compound	system	theory	distance between the iron and fluorine atoms [Å]	distance between the iron and carbon atoms [Å]	∠C–Fe–F [degrees]
gaseous FeF(CO)⁺	quintet, cation of: carbonylfluoroiron	ωB97X-D3(BJ)	1.702	2.177	179